At the r²SCAN+rVV10 level, monoclinic PtTe$_{2}$F in C2/m shows a mean vibrational wavenumber of the Pt sublattice of 121 1/cm, a mean vibrational wavenumber of the Te sublattice of 135 1/cm and a mean vibrational wavenumber of the F sublattice of 211 1/cm.
At the r2SCAN level, hexagonal MnRhP in P$\bar{6}$2m shows an rms atomic displacement of manganese per Cartesian direction at 298 K of 0.083 Å, an rms atomic displacement of rhodium per Cartesian direction at 298 K of 0.072 Å and an rms atomic displacement of phosphorus per Cartesian direction at 298 K of 0.071 Å.
At the r²SCAN+rVV10 level, In4Se3S in P63mc (at 600 K) shows a median group velocity of heat-carrying phonons along the direction of highest thermal conductivity of 1.4 km/s and a median lifetime of heat-carrying phonons along the direction of highest thermal conductivity of 17 ps.
According to r2SCAN, trigonal BiAlTeO$_{6}$ in P312 (remark: signs depend on the cell's orientation) has a frequency-doubling coefficient d$_{22}$ of -3.34 pm/V.